crystal  space group  system  method  CBM depth below vacuum [eV]
K₃P(0001)  P6₃/mmc  slab thickness = 20.3 Å  hybrid DFT (HSE06)  1.67
tetragonal SiS2  I-42d  (110) surface, 11.7 Å film  DFT (LDA)  4.52
ordered LiGa₀.₅Al₀.₅O₂(010)  C2/m  slab thickness = 4.3 Å  DFT (LDA)  3.77
ordered Cd₀.₅Hg₀.₅BeS₂(112̄0)  P3m1  slab thickness = 9.3 Å  PBE0@PBE  3.35
Ga2AlNP2  Cm  (010) surface, 3.7 Å film  PBE0@PBE  2.92
ordered Sn₀.₂₅Si₀.₂₅Ge₀.₅(112̄0)  P3m1  4.1 Å layer with hydrogen surface passivation  DFT (PBEsol)  2.92
rhombohedral CrCl₃  R3̄  ultrathin sheet, 1-layer slab  DFT (LDA)  5.13
BaSrHgAs₂(112̄0)  P3m1  slab thickness = 4.6 Å  DFT (PBE)  3.15